Au4Sc [I4/m] | r2SCAN | CIELAB lightness: 80 | a*: 1 | b* value: 4 | chroma C*: 4
IrRh5Mg4 [P4/mmm] | r2SCAN | Fermi-level density of states: 0.59 per eV per atom